We ran LAK on r2SCAN geometries on a Zn atom (neighbours O at 1.94, 1.97, 2.01 and 2.05 Å; nearest metal In at 2.96 Å; 4.78 Å from the defect) at an O vacancy holding two H (charge +1; as H2; the missing O was bonded to 1 In, 1 Ga and 1 Zn; nearest metals Ga at 2.0 Å, Zn at 2.0 Å, In at 2.9 Å, Ga at 3.1 Å and Ga at 3.2 Å) in amorphous In-Ga-Zn-O (In:Ga:Zn = 1:2:1) (remark: a learned potential made the glass; this form is never the stable one in HSE06) and found that its local s spin magnetization inside the PAW sphere is 0.003 electrons, its n_p↑ − n_p↓ within the atomic PAW sphere is 0.003 electrons and its d spin density integrated over the atom's PAW sphere is 0.001 electrons.
We ran HISS on fluorine incorporated in place of oxygen in an amorphous oxide of In, Ga and Zn in the atomic ratio 5:1:3 (remark: a learned potential made the glass; not checked against measurements; some sites trap no further electrons; some of its traps are shallow in r2SCAN, and may ionise in a larger cell) and found that its site-to-site variation (standard deviation) of the +1/-1 defect level is 0.34 eV.